First-principles data

Crystal; System; Method; Remark; Result
F2/hydroxylated m-HfO2(001), bridging OH density 7.6 nm⁻²; non-dissociative adsorption, θ = 0.95 nm⁻²; rev-vdW-DF2//r2SCAN+rVV10; "not checked against measurements; at best metastable, as a reacted form is lower in r2SCAN+rVV10"; ΔE_ads (negative means binding) -0.24 eV
RuO3 adsorbed on Al/Ru-terminated RuAl(110); -; RPBE//rev-vdW-DF2; "the same calculation in rev-vdW-DF2 missed its lab check; some starts fell apart, so it may be short-lived"; "binding energy to the surface (negative if bound) -3.90 eV; E_f [reference phases: Ru(s), H2O(g), H2(g)] 1.62 eV"
CoCp(CO)2 adsorbed on Si(111), with one CH3 on each top Si atom; non-dissociative adsorption, θ = 0.87 nm⁻²; HSE06-D3//r2SCAN+rVV10; not checked against measurements; ΔE_ads (negative means binding) -0.43 eV
SiMe3(NMe2) adsorbed on bare anatase TiO2(001); non-dissociative adsorption, θ = 0.78 nm⁻²; RPBE-D3//r2SCAN+rVV10; "not checked against measurements; the clean slab may have lower forms; the real surface's reconstruction is left out"; ΔE_ads (negative means binding) -1.84 eV